An H atom (of a hydroxyl; nearest O at 0.978 and 2.00 Å; its O has Zn at 1.99 Å (which has 4 O), In at 2.18 Å (6 O), Zn at 2.31 Å (5 O)) at interstitial H (charge +1; as a hydroxyl; nearest metals Zn at 2.3 Å, In at 2.5 Å, Zn at 2.6 Å, Ga at 2.6 Å and Zn at 2.8 Å) in amorphous InGaZnO4 was studied in DFT (r2SCAN) (remark: such values missed their lab check, which had only other elements; a learned potential made the glass), where its ²H quadrupolar coupling constant (C_Q) equals 0.255 MHz and its asymmetry parameter η of the electric field gradient tensor equals 0.06.